Computed values

At the HISS level, a N dopant on an O site (N_O) in baddeleyite-type hafnium oxide (O site with Hf coordination number 3 and average bond distance 2.08 Å, supercell moment 0 μB for charge +1, 1 μB for charge 0) (remark: one charge is never the lowest (negative U)) shows a ΔQ (+1/0) of 6.09 amu^½ Å and a largest single-atom relaxation between charge states +1 and 0 of 0.85 Å.